Relaxed structures from a DFT study of these cases:
- an O vacancy with added 2 H near the interface of amorphous HfO2 on amorphous Al2O3
- an O vacancy near the interface of amorphous HfO2 on amorphous Al2O3

They can include metastable forms and reference structures, such as a clean host or a free molecule. Learned potentials proposed many of the starting structures, and made any amorphous part.

A periodic cell (Al52H2Hf40O157), relaxed in r2SCAN:
251
Lattice="11 0 0 0 11 0 0 0 23.3476" pbc="T T T"
Al 3.316 7.166 0.039
O 0.756 4.51 0.155
Hf 0.061 6.554 0.261
Hf 1.201 9.505 0.345
Hf 4.696 2.272 0.43
O 2.429 0.168 0.542
O 9.668 3.08 0.516
O 3.768 5.454 0.538
O 7.121 7.254 0.625
Hf 8.171 1.835 0.791
Hf 4.522 9.988 1.001
Hf 8.076 8.938 1.085
O 1.754 7.62 1.193
O 10.062 8.226 1.16
O 4.436 7.832 1.341
O 8.612 10.976 1.452
O 7.494 4.977 1.598
O 0.982 1.926 1.684
Hf 5.382 5.801 1.834
O 6.332 9.824 1.798
O 5.079 3.734 1.93
O 4.421 1.125 2.009
O 10.202 5.633 2.023
Hf 0.076 3.758 2.15
O 0.876 9.899 2.347
O 7.076 1.754 2.593
O 3.442 9.922 2.699
Hf 2.347 0.716 2.765
O 1.674 4.385 3.01
Hf 2.923 7.979 3.107
Hf 10.681 8.363 3.15
O 8.467 9.042 3.164
Hf 8.467 5.275 3.349
O 3.929 6.259 3.306
Hf 7.415 10.896 3.366
O 6.609 6.456 3.497
Hf 5.306 2.596 3.631
O 9.569 3.489 3.557
O 1.189 7.2 3.707
O 3.486 1.829 4.131
O 9.461 6.984 4.176
O 7.108 3.959 4.339
O 8.999 0.549 4.472
O 1.285 0.844 4.463
O 4.549 4.197 4.549
Hf 2.647 5.094 4.567
Hf 7.504 7.941 4.734
O 6.348 9.737 4.678
O 3.253 8.423 5.034
O 10.807 9.158 4.995
O 6.486 1.541 5.124
Hf 8.428 2.499 5.061
Hf 10.789 0.11 5.512
Hf 5.803 5.525 5.538
O 1.9 3.512 5.587
O 7.832 6.028 5.683
O 5.809 7.564 5.875
O 1.42 6.061 6.019
Hf 4.702 9.288 6.009
O 4.191 0.255 6.067
Hf 2.648 1.636 6.113
Hf 10.614 7.222 6.102
O 10.299 2.064 6.167
O 10.154 5.141 6.173
O 8.581 8.655 6.217
O 3.891 5.768 6.366
O 1.451 0.04 6.862
O 4.37 2.829 6.935
O 8.168 3.217 6.899
Hf 5.694 1.254 7.138
Hf 0.731 4.214 7.096
O 1.007 8.207 7.328
O 7.79 0.841 7.446
O 9.959 10.611 7.432
O 6.347 5.039 7.45
Hf 8.487 5.152 7.473
Hf 2.727 6.926 7.49
Hf 7.979 9.858 7.617
O 5.927 10.147 7.646
O 1.624 2.474 7.863
O 9.627 7.01 7.859
O 3.732 8.714 7.854
Hf 9.476 1.828 8.083
O 10.135 3.843 8.431
Hf 0.706 9.92 8.391
Hf 4.921 4.089 8.519
O 1.577 5.494 8.46
O 3.883 0.843 8.652
O 6.026 2.392 8.828
O 4.096 6.08 9.065
O 0.023 0.839 9.373
O 8.513 9.338 9.422
Hf 4.329 9.999 9.395
O 8.419 5.529 9.514
Hf 2.233 1.678 9.633
O 3.289 3.517 9.631
O 2.163 10.375 9.772
Hf 9.489 7.373 9.895
O 5.866 8.489 9.909
O 8.851 2.226 9.956
O 0.154 8.619 9.962
O 5.913 0.011 10.356
Hf 2.346 5.218 10.352
Hf 9.588 4.104 10.529
O 0.836 3.878 10.621
O 5.765 4.025 10.646
O 2.404 7.224 10.594
Hf 5.597 1.962 10.796
Hf 4.575 7.233 10.772
O 10.464 6.078 11.09
Hf 7.271 9.65 11.056
O 3.777 9.113 11.223
Hf 10.192 0.858 11.274
O 3.722 1.56 11.266
H 4.003 5.437 11.323
O 8.362 7.901 11.48
Hf 1.603 8.951 11.489
O 1.272 1.491 11.6
O 8.248 0.31 11.758
O 8.238 4.495 12.046
Al 6.5 4.816 12.001
O 6.113 6.559 12.001
O 10.125 2.703 12.069
O 10.951 10.136 12.111
Al 0.806 3.242 12.271
H 2.491 5.545 12.471
O 6.433 2.093 12.646
Al 2.712 1.274 12.736
Al 10.661 6.307 12.844
Al 7.446 7.375 12.963
O 1.005 7.509 12.996
O 6.817 9.133 12.98
O 2.102 10.458 13.189
Al 8.1 1.359 13.305
O 0.353 4.728 13.268
O 2.18 2.971 13.386
O 8.963 6.42 13.612
O 4.181 0.691 13.68
O 9.789 0.751 13.694
Al 2.555 6.625 13.742
O 6.519 4.616 13.805
O 3.466 8.194 13.942
Al 0.284 10.68 13.878
Al 8.315 4.566 13.954
Al 5.593 1.579 14.154
O 8.609 2.836 14.277
Al 3.542 10.037 14.252
O 4.272 5.873 14.427
O 6.981 0.5 14.5
Al 1.438 4.075 14.741
O 6.673 7.308 14.719
Al 6.788 9.735 14.651
O 0.842 1.199 14.881
Al 10.178 2.113 14.94
Al 4.834 7.532 14.974
Al 5.319 4.633 15.085
O 1.849 5.818 15.174
O 5.118 9.507 15.246
O 10.78 9.637 15.218
O 5.193 2.83 15.354
O 10.81 3.735 15.504
O 8.177 9.166 15.592
O 8.379 5.189 15.783
Al 8.176 7.266 15.825
O 2.996 10.773 15.781
Al 2.159 1.332 16.049
O 2.393 3.189 16.011
O 9.949 7.059 16.201
O 9.599 1.186 16.323
Al 9.276 10.392 16.343
Al 10.201 5.166 16.474
Al 0.015 8.44 16.501
O 4.28 7.349 16.651
O 5.789 4.894 16.855
Al 2.195 6.244 16.884
Al 4.301 10.298 16.984
Al 5.459 2.414 17.125
O 1.586 7.924 17.168
O 5.231 0.742 17.271
Al 7.579 4.667 17.319
O 7.202 2.849 17.351
O 0.654 5.519 17.429
O 7.343 7.144 17.453
Al 8.459 1.641 17.554
O 10.298 9.676 17.634
O 7.96 10.962 17.591
O 2.438 1.535 17.762
Al 2.499 3.374 17.805
Al 5.598 7.613 17.773
O 3.145 5.181 17.947
O 9.518 4.375 17.955
O 5.508 9.336 17.991
O 2.943 10.062 18.214
O 4.376 3.167 18.412
Al 4.871 4.986 18.453
Al 2.089 8.658 18.699
Al 6.85 10.227 18.695
O 1.124 3.536 18.973
O 9.097 2.033 19.121
Al 0.1 5.042 19.082
O 7.553 5.12 19.069
O 5.304 6.595 19.16
Al 10.663 10.365 19.228
Al 2.666 0.497 19.26
Al 7.982 6.958 19.253
O 9.704 6.852 19.52
O 7.637 8.843 19.493
O 0.834 0.612 19.573
Al 8.764 3.825 19.576
O 0.644 8.975 19.677
O 1.081 6.234 20.02
O 3.028 7.911 19.958
O 6.679 0.415 20.081
Al 0.978 2.288 20.209
O 2.733 1.987 20.291
O 5.321 4.446 20.279
Al 3.954 3.212 20.395
O 9.422 10.764 20.387
Al 8.24 1.266 20.52
Al 10.975 7.55 20.474
O 3.761 10.638 20.549
O 10.205 4.211 20.559
O 7.786 3.022 20.839
Al 2.669 6.305 20.8
Al 5.714 6.098 20.979
O 7.259 6.976 21
O 2.962 4.528 21.142
Al 3.971 8.879 21.147
Al 7.248 8.714 21.209
Al 5.27 0.298 21.255
O 5.046 2.242 21.427
O 5.66 9.369 21.523
Al 6.36 3.496 21.645
O 4.318 6.97 21.721
O 0.476 2.419 21.921
Al 9.544 10.628 22.134
O 0.068 8.091 22.181
O 8.479 1.015 22.296
Al 10.373 3.876 22.359
O 6.39 5.104 22.418
O 8.389 9.305 22.434
O 1.945 6.357 22.459
O 9.452 5.551 22.733
O 3.124 8.97 22.793
Al 2.51 4.566 22.92
O 0.086 10.957 22.88
O 5.177 0.378 23.035
O 2.826 2.801 23.249
Al 1.348 1.553 23.29
O 6.621 2.723 23.29
Al 7.783 5.729 23.334

A periodic cell (Al52H2Hf40O157, charge +3, net moment 1 μB), relaxed in r2SCAN:
251
Lattice="11 0 0 0 11 0 0 0 23.3476" pbc="T T T"
Al 3.299 7.175 0.037
O 0.731 4.522 0.134
Hf 0.038 6.562 0.242
Hf 1.19 9.496 0.306
Hf 4.668 2.276 0.444
O 9.649 3.103 0.493
O 3.748 5.459 0.538
O 2.426 0.157 0.574
O 7.088 7.273 0.631
Hf 8.163 1.849 0.794
Hf 8.043 8.958 1.043
Hf 4.472 10.001 1.045
O 10.026 8.233 1.124
O 1.76 7.627 1.188
O 4.391 7.838 1.371
O 8.578 10.994 1.487
O 7.458 4.985 1.567
O 0.934 1.911 1.66
Hf 5.357 5.804 1.816
O 6.299 9.835 1.787
O 4.401 1.107 2.034
O 5.047 3.736 1.953
O 10.162 5.621 1.999
Hf 0.022 3.74 2.095
O 0.842 9.915 2.313
O 7.065 1.783 2.64
Hf 2.292 0.7 2.741
O 3.425 9.893 2.828
O 1.673 4.382 2.889
Hf 2.85 7.95 3.1
Hf 10.605 8.441 3.112
O 8.412 9.042 3.145
Hf 8.444 5.275 3.285
O 3.888 6.259 3.334
Hf 7.368 10.895 3.328
O 9.522 3.478 3.515
O 6.577 6.442 3.496
Hf 5.257 2.58 3.638
O 1.089 7.264 3.636
O 3.404 1.855 4.097
O 9.384 6.991 4.144
O 7.074 4.001 4.349
O 1.209 0.826 4.433
O 8.911 0.561 4.502
Hf 2.595 4.988 4.458
O 4.514 4.192 4.566
Hf 7.428 7.939 4.701
O 6.287 9.734 4.662
Hf 8.351 2.527 5.029
O 10.711 9.19 4.972
O 6.408 1.582 5.19
O 3.123 8.187 5.249
Hf 10.699 0.124 5.474
O 1.769 3.46 5.487
Hf 5.773 5.527 5.534
O 1.321 6.021 5.82
O 7.762 6.079 5.754
O 5.696 7.546 5.822
O 4.13 0.249 6.026
Hf 2.562 1.612 6.035
Hf 10.429 7.204 6.032
Hf 4.653 9.314 5.963
O 10.032 5.117 6.133
O 10.254 2.101 6.168
O 8.524 8.648 6.198
O 3.855 5.551 6.601
O 1.397 0.024 6.829
O 4.222 2.777 6.841
O 8.092 3.184 6.906
Hf 0.616 4.182 6.966
Hf 2.598 7.101 7.101
Hf 5.591 1.274 7.19
O 0.844 8.223 7.231
O 9.875 10.654 7.408
O 6.276 5.033 7.488
Hf 8.394 5.127 7.501
O 7.655 0.841 7.62
Hf 7.917 9.851 7.604
O 5.842 10.089 7.613
O 1.594 2.492 7.807
O 9.528 6.971 7.841
O 3.661 8.72 7.816
Hf 9.392 1.831 8.051
Hf 4.589 4.209 8.244
O 1.453 5.607 8.271
Hf 0.653 9.949 8.327
O 10.071 3.84 8.406
O 3.864 0.791 8.614
O 5.821 2.603 8.833
O 0.016 0.829 9.339
O 3.943 6.069 9.294
O 8.487 9.283 9.382
Hf 4.312 9.937 9.361
Hf 2.213 1.706 9.572
O 3.14 3.634 9.608
O 8.401 5.509 9.573
Hf 9.475 7.335 9.848
O 2.146 10.341 9.752
O 5.881 8.457 9.948
O 0.163 8.577 9.901
O 8.854 2.201 9.987
Hf 2.018 5.306 10.107
O 5.876 0 10.379
O 0.788 3.754 10.508
Hf 9.579 4.044 10.515
Hf 5.59 2.06 10.779
Hf 4.763 7.09 10.791
O 10.659 6.034 10.953
O 3.602 8.724 11.032
Hf 7.303 9.682 11.049
O 5.422 4.086 11.077
Hf 10.229 0.865 11.241
O 3.728 1.585 11.167
Hf 1.539 8.973 11.366
O 8.467 7.916 11.484
O 1.316 1.451 11.559
O 8.326 0.279 11.765
O 3.223 5.822 12.032
O 10.194 2.677 12.113
O 8.295 4.432 12.073
O 6.254 6.504 12.057
O 0.004 10.133 12.095
Al 0.902 3.173 12.205
Al 6.571 4.743 12.16
H 3.775 5.035 12.22
O 6.534 2.075 12.632
Al 2.817 1.24 12.667
Al 10.786 6.244 12.737
O 1.139 7.462 12.911
Al 7.588 7.364 12.962
O 6.88 9.118 12.953
O 0.681 4.76 13.09
O 2.205 10.489 13.143
Al 8.167 1.331 13.314
O 2.253 2.884 13.367
O 9.137 6.339 13.543
O 4.313 0.661 13.576
Al 2.751 6.644 13.689
O 9.848 0.668 13.76
Al 0.424 10.727 13.822
O 6.635 4.59 13.931
O 3.588 8.218 13.927
Al 8.427 4.535 14.014
Al 5.679 1.581 14.137
H 0.575 8.484 14.201
Al 3.654 10.056 14.235
O 8.671 2.794 14.292
O 4.404 5.867 14.411
O 7.051 0.485 14.52
Al 6.867 9.714 14.623
Al 1.525 4.085 14.688
O 6.819 7.362 14.716
O 0.344 9.197 14.855
O 0.856 1.119 14.977
Al 10.221 2.086 14.96
Al 4.942 7.552 14.98
O 1.969 5.838 15.089
Al 5.388 4.604 15.158
O 10.84 3.794 15.349
O 5.216 9.499 15.252
O 5.237 2.775 15.403
O 8.305 9.236 15.591
O 3.144 10.856 15.744
O 8.446 5.223 15.803
Al 8.227 7.298 15.901
O 2.414 3.203 15.987
Al 2.232 1.358 16.05
O 9.992 7.097 16.207
O 9.571 1.242 16.372
Al 10.252 5.174 16.452
Al 0.097 8.427 16.498
Al 9.061 10.521 16.525
O 4.307 7.325 16.621
Al 2.297 6.256 16.835
O 5.843 4.938 16.879
Al 4.326 10.318 17.021
Al 5.503 2.371 17.191
O 1.646 7.912 17.168
Al 7.625 4.71 17.345
O 7.219 2.9 17.393
O 0.731 5.504 17.354
O 10.419 9.818 17.415
O 5.347 0.689 17.464
O 7.351 7.19 17.465
Al 8.508 1.769 17.641
O 7.95 0.08 17.75
O 2.541 1.56 17.747
Al 2.555 3.397 17.792
Al 5.591 7.607 17.788
O 9.567 4.392 17.945
O 3.2 5.178 17.92
O 5.471 9.315 18.002
O 2.929 10.089 18.183
O 4.421 3.172 18.418
Al 4.914 4.981 18.477
Al 2.114 8.67 18.696
Al 6.707 10.342 18.731
O 1.166 3.538 18.939
Al 0.175 5.04 19.036
O 7.596 5.171 19.082
O 9.149 2.117 19.196
O 5.306 6.601 19.174
Al 10.685 10.42 19.156
Al 2.692 0.521 19.255
Al 7.966 7.029 19.276
O 0.855 0.652 19.51
O 9.681 6.964 19.499
O 7.562 8.921 19.479
Al 8.799 3.908 19.63
O 0.614 9.001 19.577
O 1.095 6.284 19.961
O 3.027 7.95 19.975
O 6.668 0.489 20.151
Al 0.989 2.308 20.194
O 2.742 2.003 20.296
O 5.338 4.455 20.289
O 9.446 10.795 20.336
Al 3.957 3.232 20.419
Al 10.978 7.591 20.442
O 10.267 4.293 20.545
O 3.772 10.657 20.535
Al 8.253 1.315 20.555
Al 2.663 6.331 20.798
O 7.831 3.09 20.905
Al 5.707 6.122 20.995
O 7.246 7.021 21.014
O 2.956 4.551 21.135
Al 7.23 8.766 21.197
Al 3.975 8.905 21.163
Al 5.253 0.329 21.297
O 5.034 2.273 21.473
O 5.65 9.406 21.553
Al 6.361 3.516 21.674
O 4.307 6.99 21.731
O 0.459 2.431 21.896
Al 9.576 10.634 22.082
O 0.095 8.133 22.156
O 8.514 1.02 22.31
Al 10.369 3.896 22.332
O 6.363 5.128 22.434
O 1.923 6.367 22.449
O 8.399 9.334 22.41
O 9.434 5.581 22.715
O 3.116 8.989 22.8
O 0.114 10.978 22.841
Al 2.49 4.572 22.913
O 5.131 0.383 23.07
O 2.799 2.8 23.248
Al 1.326 1.546 23.267
O 6.604 2.724 23.318
Al 7.766 5.765 23.313

A periodic cell (Al52H2Hf40O157, charge +1, net moment 1 μB), relaxed in r2SCAN:
251
Lattice="11 0 0 0 11 0 0 0 23.3476" pbc="T T T"
O 0.774 4.505 0.12
Hf 0.069 6.555 0.185
Hf 4.708 2.239 0.442
Hf 1.348 9.439 0.408
O 9.706 3.075 0.507
O 3.783 5.434 0.507
O 7.202 7.277 0.559
O 2.525 0.15 0.682
Hf 8.222 1.828 0.81
O 1.794 7.488 1.124
O 10.15 8.27 1.13
Hf 8.102 8.951 1.076
Hf 4.448 9.979 1.101
O 4.447 7.82 1.319
O 7.473 4.962 1.544
O 8.66 10.99 1.507
O 0.985 1.882 1.706
O 6.36 9.828 1.776
O 5.085 3.733 1.918
Hf 5.317 5.788 1.87
O 10.191 5.632 1.988
O 4.481 1.162 2.078
Hf 0.081 3.734 2.1
O 1.086 9.711 2.466
O 7.138 1.795 2.647
Hf 2.417 0.709 2.841
O 1.723 4.346 2.892
Hf 2.835 8.089 2.935
Hf 10.68 8.264 3.138
O 8.457 9.004 3.15
O 3.663 9.99 3.065
Hf 8.451 5.244 3.246
O 3.887 6.348 3.293
Hf 7.422 10.894 3.319
O 9.566 3.472 3.509
O 6.618 6.435 3.478
Hf 5.301 2.632 3.644
O 1.201 7.102 3.582
O 3.464 1.909 4.151
O 9.383 6.929 4.169
O 7.122 4.01 4.361
Hf 2.555 5.183 4.43
O 8.961 0.555 4.504
O 1.264 0.861 4.479
O 4.521 4.266 4.498
Hf 7.412 7.931 4.689
O 6.346 9.773 4.667
O 10.755 9.143 4.938
Hf 8.398 2.524 5.036
O 6.443 1.599 5.173
O 3.029 8.327 5.21
Hf 10.751 0.087 5.478
O 1.846 3.565 5.517
Hf 5.69 5.554 5.596
O 5.644 7.603 5.73
O 1.169 6.082 5.812
O 7.7 6.159 5.858
Hf 4.636 9.383 5.862
O 4.139 0.318 6.032
Hf 2.597 1.707 6.097
Hf 10.313 7.203 6.089
O 10.261 2.093 6.169
O 9.962 5.092 6.167
O 8.547 8.651 6.176
O 3.758 5.8 6.346
O 1.407 0.056 6.868
O 8.074 3.173 6.925
Hf 2.528 7.256 6.922
O 4.338 2.858 6.999
Hf 0.619 4.224 6.957
Hf 5.636 1.285 7.148
O 0.733 8.257 7.248
O 9.876 10.641 7.395
O 6.211 5.037 7.518
Hf 8.346 5.116 7.526
O 7.697 0.818 7.556
Hf 7.904 9.839 7.585
O 5.845 10.077 7.553
O 1.568 2.514 7.812
O 3.644 8.74 7.789
O 9.474 6.952 7.898
Hf 9.407 1.831 8.057
O 1.537 5.614 8.222
O 10.08 3.835 8.423
Hf 0.612 9.955 8.356
O 3.854 0.791 8.591
Hf 4.905 4.053 8.689
O 6.005 2.372 8.916
O 10.988 0.827 9.348
Hf 4.293 9.945 9.338
O 8.435 9.263 9.38
Hf 2.239 1.673 9.541
O 3.153 3.532 9.613
O 8.367 5.47 9.587
O 4.176 5.868 9.566
O 2.128 10.335 9.728
Hf 9.465 7.348 9.886
O 0.096 8.628 9.935
O 8.864 2.195 10.006
Hf 2.141 5.305 10.012
O 5.783 8.414 10.004
O 5.938 10.936 10.271
O 0.795 3.87 10.532
Hf 9.594 4.068 10.518
O 2.327 7.218 10.619
O 5.647 3.934 10.821
Hf 5.723 1.859 10.872
O 10.534 6.064 11.039
Hf 4.521 7.238 10.979
Hf 7.264 9.604 11.045
O 3.815 1.518 11.18
O 3.725 9.151 11.224
Hf 10.21 0.873 11.252
Hf 1.614 8.996 11.376
O 1.357 1.485 11.504
O 8.372 7.862 11.491
O 8.273 0.266 11.771
O 10.229 2.685 12.123
O 8.264 4.418 12.069
Al 6.53 4.745 12.065
O 6.122 6.486 12.074
O 0.003 10.16 12.094
Al 0.933 3.206 12.179
H 3.293 5.91 12.321
Al 2.829 1.232 12.647
O 6.523 2.046 12.73
Al 10.772 6.254 12.79
Al 7.501 7.317 12.97
O 1.083 7.489 13.044
O 6.836 9.091 12.976
O 0.708 4.775 13.113
O 2.182 10.501 13.149
Al 8.148 1.286 13.351
O 2.243 2.852 13.373
O 4.3 0.649 13.622
O 9.083 6.327 13.574
Al 2.727 6.624 13.75
O 9.827 0.654 13.766
Al 0.408 10.708 13.824
O 6.584 4.59 13.864
Al 8.374 4.511 13.97
O 3.584 8.206 13.952
Al 5.667 1.538 14.223
H 0.577 8.459 14.173
Al 3.626 10.04 14.227
O 8.652 2.778 14.295
O 4.381 5.888 14.536
O 7.054 0.441 14.567
Al 6.866 9.67 14.647
Al 1.531 4.041 14.685
O 6.794 7.346 14.746
O 0.322 9.181 14.85
O 0.832 1.091 14.994
Al 10.21 2.066 14.957
Al 4.927 7.553 15.04
O 1.948 5.787 15.133
Al 5.399 4.614 15.151
O 10.842 3.756 15.343
O 5.213 9.491 15.284
O 5.239 2.809 15.394
O 8.318 9.193 15.594
O 8.419 5.186 15.793
O 3.091 10.77 15.75
Al 8.24 7.239 15.884
O 2.409 3.153 15.995
Al 2.226 1.297 16.055
O 10.006 7.045 16.197
O 9.544 1.21 16.363
Al 10.232 5.111 16.439
Al 0.097 8.397 16.472
Al 9.068 10.486 16.52
O 4.36 7.404 16.701
O 5.866 4.91 16.889
Al 2.222 6.184 16.863
Al 4.378 10.256 16.983
O 1.641 7.861 17.148
Al 5.487 2.378 17.161
O 5.284 0.711 17.259
O 7.207 2.849 17.417
Al 7.642 4.643 17.352
O 0.688 5.438 17.374
O 10.428 9.786 17.415
O 7.407 7.172 17.487
Al 8.501 1.721 17.654
O 7.961 0.024 17.765
O 2.522 1.51 17.752
Al 2.551 3.343 17.798
Al 5.662 7.622 17.833
O 9.533 4.279 17.899
O 3.199 5.155 17.913
O 5.577 9.342 18.065
O 2.99 10.035 18.174
O 4.409 3.149 18.406
Al 4.917 4.967 18.462
Al 2.165 8.617 18.66
Al 6.874 10.212 18.849
O 1.173 3.497 18.955
Al 0.171 5.013 19.061
O 7.636 5.118 19.09
Al 2.742 0.47 19.246
O 9.187 2.044 19.195
O 5.36 6.567 19.18
Al 10.736 10.371 19.158
Al 8.053 6.94 19.28
O 9.783 6.794 19.437
O 0.909 0.589 19.535
O 7.741 8.826 19.54
O 0.653 8.933 19.534
Al 8.826 3.833 19.621
O 1.174 6.232 19.918
O 3.09 7.902 19.932
O 6.755 0.431 20.176
Al 1.039 2.256 20.21
O 2.789 1.957 20.283
O 5.384 4.404 20.253
Al 4.007 3.182 20.397
Al 0.037 7.518 20.397
O 9.528 10.745 20.368
O 10.286 4.239 20.54
O 3.836 10.62 20.51
Al 8.337 1.256 20.59
Al 2.732 6.285 20.762
O 7.875 3.023 20.903
Al 5.768 6.059 20.977
O 7.326 6.941 21.015
O 3.013 4.502 21.113
Al 4.038 8.862 21.123
Al 5.307 0.275 21.302
Al 7.326 8.676 21.262
O 5.088 2.217 21.439
O 5.731 9.349 21.471
Al 6.406 3.454 21.664
O 4.37 6.94 21.697
O 0.505 2.394 21.909
O 0.056 8.043 22.09
Al 9.702 10.589 22.125
O 8.639 0.989 22.334
Al 10.407 3.858 22.34
O 6.407 5.066 22.403
O 1.972 6.33 22.386
O 8.473 9.327 22.437
O 9.459 5.509 22.703
O 3.154 8.944 22.716
Al 2.527 4.541 22.891
O 0.246 10.939 22.893
O 5.129 0.328 23.066
O 2.839 2.769 23.241
Al 1.367 1.5 23.317
O 6.649 2.655 23.3
Al 7.793 5.725 23.295
Al 3.349 7.141 23.332
